DFT results

When YPd2In (Fm-3m) is calculated with r2SCAN+rVV10, the B0 is 119 GPa.

When AlNb₄C₂ (P6₃/mmc) is calculated with r2SCAN, the B0 is 205 GPa.

When MnIr5 (C2/m) is calculated with r2SCAN, the B0 is 316 GPa.

When Th₈Nd₃ (R-3m) is calculated with r2SCAN, the B0 is 49 GPa.

We ran r2SCAN on SrCaS2 (P4/mmm) and found that its B0 is 56 GPa.

We ran r2SCAN on ilmenite-type VCuO₃ (R-3) and found that its B0 is 168 GPa.

We ran r2SCAN+rVV10 on CuCaSF (P4/nmm) and found that its B0 is 86 GPa.

When GaPtHf (Pnma) is calculated with r2SCAN, the B0 is 173 GPa.

When AlMnHf (Cmcm) is calculated with r2SCAN, the B0 is 113 GPa.

When InCs₄I₅ (P4) is calculated with r2SCAN+rVV10, the B0 is 13 GPa.

We ran r2SCAN on AuGdTe₂ (P-42₁m) and found that its B0 is 46 GPa.

We ran r2SCAN+rVV10 on Rb₃BS₃ (P2₁/c) and found that its B0 is 18 GPa.

We ran r2SCAN on FeVP (Pnma) and found that its B0 is 226 GPa.

We ran r2SCAN+rVV10 on VGa₂Se₄ (P-3m1) and found that its B0 is 38 GPa.

We ran r2SCAN on MoAg₃O₃F₃ (R3) and found that its B0 is 62 GPa.

We ran r2SCAN on Ni₁₂BaB₆ (R-3m) and found that its B0 is 173 GPa.